Simulation summary

r2SCAN meta-GGA predicts that V2Be3B (P63/mmc) has a computed VBM–CBM gap of 0.0 eV.
r2SCAN+rVV10 predicts that LaBiOSe2 (P-3m1) has an E_f of -1.9 eV/atom.